First-principles data

MACE-MPA-0 (machine-learned potential) predicts that SrMg2Au (Cmcm) has an enthalpy of formation of -0.48 eV per atom.